When ZnNSe$_3$ (C2/m) (pressurized to 3 GPa) is calculated with PBE+D3(BJ), the distance from zinc to the furthest atom in its first coordination sphere is 2.604 Å and the ΔV/V is -6.442 %.